Simulation summary

* anatase HfO2 (space group I41/amd), +1% biaxial strain in the (001) plane, other dimensions held: DFT-LDA electron effective mass 0.59 m_e
* AlGa5P6 (space group C222, orthorhombic): r2SCAN meta-GGA (remark: doubtful) electron effective mass 0.32 m_e
* Cu2ScGaO4 (space group P-3m1): r2SCAN meta-GGA electron effective mass 0.49 m_e
* Ta3NaO8 (space group Pmmn, orthorhombic): DFT (PBEsol) electron effective mass 1.05 m_e